DFT results

HSE06 predicts that a Mn_Ga-Al_Ga pair in GaN (charge 0, spin 2, about Cs symmetry, nucleus: Mn with 4 N at 1.95 to 2.02 Å, part of the defect and with the most spin) (remark: transition-metal guests' couplings missed their lab check; the orbital term is left out, and may be large) has an isotropic ⁵⁵Mn HFC a_iso of -97.9 MHz and an A_aniso(⁵⁵Mn) (A∥ = A_iso + 2A_aniso) of 20.2 MHz.